Computed values

crystal & case & functional & remark & result \\
\hline
interfacial As in the Cu(111)/N-TiN(111) coincidence interface (N-terminated TiN) & one solute atom per 0.66 nm², matched at 4:3 surface cells, rotated by 30°, TiN strained by -2.4% and -2.4% & RPBE & not checked against measurements; an idealized interface, with no sites tried inside the TiN & ΔE$_{seg}$ for the most stable segregation site, bulk Cu substitutional reference (negative = attractive) 0.09 eV \\
tetragonal polymorph of ZrO$_{2}$ (P42/nmc) with tin replacing 6.25% of the host cations & clamped to the polar phase's (001) plane at -2% biaxial strain, in its own lowest orientation, one quasi-random Zr30Sn2O64 cell & DFT (PBEsol) & not checked against measurements & pseudocubic lattice parameter, shortest axis 4.947 Å; middle pseudocubic lattice parameter 5.158 Å; largest pseudocubic lattice parameter 5.214 Å \\
vacancy-compensated Zr-doped Al$_{0.75}$Sc$_{0.25}$N in the layered hexagonal phase, kept flat, with 6.25% Zr and 2.08% vacancies per cation site & clamped to the wurtzite phase's (0001) plane at +1% biaxial strain, one quasi-random Al32Sc12Zr3N48 cell & r2SCAN meta-GGA & not checked against measurements & ΔE relative to the wurtzite film 157.9 meV per formula unit \\
single Co adatom on the Cu_0.75W_0.25 top layer of Cu(100) & - & transition-state theory on RPBE with PBEsol's prefactor & not checked against measurements; the adatom is metastable, as it's lower once it enters or rearranges the surface; the adatom is partly embedded, or the surface buckles under it; probably depends on the cell's size; the added element's arrangement is assumed; the prefactor is assumed, and may be tenfold off & hopping rate per path in the second easiest direction at 25 °C 290 s⁻¹; hopping rate per path in the second easiest direction at 100 °C 32000 s⁻¹; hopping rate per path in the second easiest direction at 250 °C 6.7e+06 s⁻¹; hopping rate per path in the second easiest direction at 400 °C 1.3e+08 s⁻¹ \\